Simulation summary

1. wurtzite AlN (space group P63mc), Ca on Al's site next to Zn on Al's site, charge -1, spin 1/2, about Cs symmetry, nucleus: Ca with 5 N at 2.18 to 2.89 Å, part of the defect, 2.19 Å from the atom with the most spin: r2SCAN on HSE06 geometries (remark: the isotropic part lacks core polarization) isotropic hyperfine coupling constant a_iso of ⁴³Ca -11.0 MHz, anisotropic ⁴³Ca hyperfine constant b (A∥ = a + 2b) -7.23 MHz
2. hexagonal GaN, defect pair of gallium-site calcium and gallium-site indium, charge 0, spin 1/2, about C1 symmetry, nucleus: Ca with 4 N at 2.20 to 2.26 Å, part of the defect, 2.26 Å from the atom with the most spin: DD-PBE0 on HSE06 geometries (remark: the isotropic part lacks core polarization) isotropic hyperfine coupling constant a_iso of ⁴³Ca -5.81 MHz, anisotropic ⁴³Ca hyperfine constant b (A∥ = a + 2b) -6.99 MHz
3. monoclinic HfO2, defect pair of hafnium-site calcium and oxygen-site nitrogen, charge 0, spin 1/2, on the O site with 3 Hf at a mean 2.08 Å, about C1 symmetry, nucleus: Ca with 6 O at 2.18 to 2.38 Å and 1 N at 2.43 Å, part of the defect, 2.43 Å from the atom with the most spin: DD-PBE0 on HSE06 geometries (remark: the isotropic part lacks core polarization) isotropic hyperfine coupling constant a_iso of ⁴³Ca -0.56 MHz, anisotropic ⁴³Ca hyperfine constant b (A∥ = a + 2b) -1.69 MHz